First-principles data

Task: estimate the PET-MAD-S 1.6+D3(BJ) (machine-learned potential) result for beta-lead(IV) oxide ((110) plane strained biaxially by +1.5%).
Answer: lowest zone-center optical phonon frequency (negative if imaginary) 74.55 cm-1

Task: estimate the HSE06 hybrid DFT result for beta-molybdenum digermanide [I4/mmm] (+1.6% strain applied along the [001] axis).
Answer: lowest zone-center optical phonon frequency (negative if imaginary) 191.0 cm-1

Task: estimate the r2SCAN meta-GGA result for the gallium aluminum arsenide GaAl7As8 [P3m1].
Answer: lowest zone-center optical phonon frequency (negative if imaginary) 35.07 cm-1, average lattice thermal conductivity at room temperature 50.99 W/m·K, 300 K lattice thermal conductivity (LTC) transverse to the c axis 59.07 W/m·K, c-axis lattice thermal conductivity at room temperature 34.83 W/m·K and average κL at room temperature (isotopically pure) 51.29 W/m·K

Q: What does HSE06 hybrid DFT give for the yttrium aluminum silicide Y2AlSi2 [Immm] ((001) plane strained biaxially by +1%)?
A: The lowest zone-center optical phonon frequency (negative if imaginary) is 134.8 cm-1.

Task: estimate the PET-OMAD-S (machine-learned potential) result for In2SbAsS6 [Pmn21].
Answer: lowest zone-center optical phonon frequency (negative if imaginary) 16.29 cm-1

Task: estimate the DFT (PBEsol) result for the Ba-Ca-Zn-Cd compound BaCaZn2Cd2 [P-3m1].
Answer: lowest zone-center optical phonon frequency (negative if imaginary) 57.85 cm-1

Task: estimate the DFT (PBEsol) result for Li2SnO3 [Cmc21].
Answer: lowest zone-center optical phonon frequency (negative if imaginary) 96.93 cm-1, mean high-frequency relative permittivity 3.608, average lattice thermal conductivity at room temperature 6.393 W/m·K, average κL at room temperature (isotopically pure) 6.497 W/m·K and zero-frequency electronic refractive index (directional average) 1.899

Q: What does HSE06 hybrid DFT give for the francium silver gallium fluoride Fr2AgGaF6 [Fm-3m] ((111) plane strained biaxially by +0.75%)?
A: The lowest zone-center optical phonon frequency (negative if imaginary) is 55.47 cm-1.

Q: What does vdW-DF-C09 give for the calcium silver selenide CaAg2Se2 [P-3m1]?
A: The lowest zone-center optical phonon frequency (negative if imaginary) is 74.12 cm-1.

Task: estimate the DFT (PBEsol) result for copper chromium diselenide [R3m] (at p = 15 GPa).
Answer: lowest zone-center optical phonon frequency (negative if imaginary) 103.6 cm-1

Q: What does DFT (PBEsol) give for the yttrium rhodium phosphide YRh4P3 [P4/mmm]?
A: The lowest zone-center optical phonon frequency (negative if imaginary) is 85.09 cm-1, the ρab (phonon-limited, 300 K) is 27.01 μΩ-cm, the c-axis electron-phonon resistivity at room temperature is 21.34 μΩ-cm, the electron-phonon coupling constant λ is 0.318 and the electron MFP at room temperature is 8.034 nm.

Task: estimate the rVV10 result for ZnPbSSe [P-6m2].
Answer: lowest zone-center optical phonon frequency (negative if imaginary) -56.74 cm-1

Q: What does r2SCAN meta-GGA give for Ti2Pt2Ni2InAl [P-4m2] (at p = 3 GPa)?
A: The lowest zone-center optical phonon frequency (negative if imaginary) is 69.35 cm-1.

Task: estimate the SevenNet-l3i5 (machine-learned potential) result for the lanthanum gallium indium oxide LaGaIn2O6 [R-3].
Answer: lowest zone-center optical phonon frequency (negative if imaginary) 94.36 cm-1

Task: estimate the DFT (PBEsol) result for the Ni-Pt-Al compound NiPt4Al5 [P4/mmm].
Answer: lowest zone-center optical phonon frequency (negative if imaginary) 46.72 cm-1

Q: What does PET-OMat-S (machine-learned potential) give for the titanium ruthenium silicide Ti2RuSi2 [Immm] ((001) biaxial strain, ε∥ = +1.6%, ε⊥ = 0)?
A: The lowest zone-center optical phonon frequency (negative if imaginary) is 131.5 cm-1.

Q: What does MACE-MPA-0 (machine-learned potential) give for the scandium hafnium aluminum nitride Sc2HfAlN [P4/mmm]?
A: The lowest zone-center optical phonon frequency (negative if imaginary) is 135.7 cm-1.

Q: What does PET-OMat-S (machine-learned potential) give for the strontium zinc copper arsenide SrZnCu2As2 [P-3m1]?
A: The lowest zone-center optical phonon frequency (negative if imaginary) is 37.72 cm-1.

Q: What does HISS give for the Ca-Mg-Au compound CaMgAu2 [P4/mmm] (sheared by +2.4% between the [100] and [001] axes)?
A: The lowest zone-center optical phonon frequency (negative if imaginary) is 58.92 cm-1.

Q: What does DFT (PBEsol) give for the magnesium zinc oxide Mg5ZnO6 [R32] ((0001) plane strained biaxially by +1%)?
A: The lowest zone-center optical phonon frequency (negative if imaginary) is 179.2 cm-1, the average lattice thermal conductivity at room temperature is 24.39 W/m·K, the 300 K lattice thermal conductivity (LTC) transverse to the c axis is 18.24 W/m·K, the c-axis lattice thermal conductivity at room temperature is 36.70 W/m·K and the average κL at room temperature (isotopically pure) is 25.11 W/m·K.

Q: What does rVV10 give for Mg4Cl3FAt4 [I-42m]?
A: The lowest zone-center optical phonon frequency (negative if imaginary) is -105.5 cm-1.

Q: What does DFT (PBEsol) give for the strontium zinc oxide Sr2ZnO3 [Pnma] ((100) plane strained biaxially by +1%)?
A: The lowest zone-center optical phonon frequency (negative if imaginary) is 57.00 cm-1, the mean high-frequency relative permittivity is 4.167 and the zero-frequency electronic refractive index (directional average) is 2.041.

Q: What does rVV10 give for the Cr-Au compound CrAu3 [Pm-3m]?
A: The lowest zone-center optical phonon frequency (negative if imaginary) is 75.26 cm-1.

Q: What does PET-OMAD-S (machine-learned potential) give for Hg4ZnSe2Te3 [Imm2] (+1.5% shear strain between [001] and [010])?
A: The lowest zone-center optical phonon frequency (negative if imaginary) is 10.85 cm-1.